Simulation summary

When the (100) surface of ThNiSb [F-43m] (another cut, no spin) is calculated with r²SCAN, the surface formation energy is 1.03 J m-2.